Calculated properties

## MnHf(AsO4)2 (I-4m2), at 300 K
r2SCAN+U results
phonon frequency at 50% of cumulative κ_lat (grain size 100 nm): 88 cm^-1
phonon frequency at 90% of cumulative κ_lat (grain size 100 nm): 209 cm^-1

## BaRh2Ge4S6 (Pbca), at 600 K
r²SCAN results
phonon frequency at 50% of cumulative κ_lat (grain size 100 nm): 58 cm^-1
phonon frequency at 90% of cumulative κ_lat (grain size 100 nm): 119 cm^-1